Calculated properties

Calculations on the amorphous Al2O3/crystalline MoTiC2 interface, with 4.5 O/nm² at the interface with r2SCAN meta-GGA (remark: a learned potential made the glass; this method failed its lab check) yield a metal gate effective work function of 4.148 eV.